DFT results

Calculations on a hexagonal Hf$_5$Ge$_3$(10$\bar{1}$0)/orthorhombic Ca$_2$SnO$_4$(010) stack with r2SCAN+rVV10 yield a shortest nearest-neighbour distance across the interface of 1.98 Å and a potential step due to the interface dipole of 0.0387 eV.

Calculations on a tetragonal MoSi$_2$(110)/rhombohedral TlBiS$_2$(0001) stack with r2SCAN+rVV10 yield a shortest nearest-neighbour distance across the interface of 2.75 Å and a potential step due to the interface dipole of 0.859 eV.

Calculations on an orthorhombic Ni$_2$Si(001)/cubic antiperovskite K$_3$OI(100) stack with r2SCAN+rVV10 yield a shortest nearest-neighbour distance across the interface of 1.65 Å and a potential step due to the interface dipole of 4.28 eV.

Calculations on a tetragonal ZnSiAs$_2$(100)/cubic MgAl$_2$O$_4$(100) stack with r2SCAN+rVV10 yield a shortest nearest-neighbour distance across the interface of 1.62 Å.

With r2SCAN+rVV10, we obtain for a tetragonal VNi$_3$(101)/trigonal Pr$_2$O$_3$(0001) stack a shortest nearest-neighbour distance across the interface of 1.87 Å and a potential step due to the interface dipole of 1.10 eV.

Calculations on a rhombohedral Bi(0001)/cubic C(111) stack with r2SCAN+rVV10 yield a shortest nearest-neighbour distance across the interface of 2.40 Å and a potential step due to the interface dipole of -1.13 eV.

Calculations on a tetragonal TaO$_2$(100)/SnSe(100) (Pnma) stack with r2SCAN+rVV10 yield a shortest nearest-neighbour distance across the interface of 2.34 Å and a potential step due to the interface dipole of 1.21 eV.

Calculations on a cubic C(110)/hexagonal MoTe$_2$(0001) stack, fit 2 with r2SCAN+rVV10 yield a shortest nearest-neighbour distance across the interface of 3.45 Å.

With r2SCAN+rVV10, we obtain for Fm-3m VH2(111) on F-43m GaAs(111)B a shortest nearest-neighbour distance across the interface of 2.15 Å and a potential step due to the interface dipole of -1.16 eV.

With r2SCAN+rVV10, we obtain for a rhombohedral LaAlO$_3$(01$\bar{1}$2)/cubic K$_2$O(111) stack a shortest nearest-neighbour distance across the interface of 2.20 Å.

Calculations on a cubic TiN(100)/orthorhombic Nd$_2$S$_3$(101) stack with r2SCAN+rVV10 yield a shortest nearest-neighbour distance across the interface of 2.72 Å and a potential step due to the interface dipole of -0.748 eV.

With r2SCAN+rVV10, we obtain for a B2 NdZn(111)/rhombohedral LiRhO$_2$(0001) stack a shortest nearest-neighbour distance across the interface of 2.39 Å and a potential step due to the interface dipole of 2.71 eV.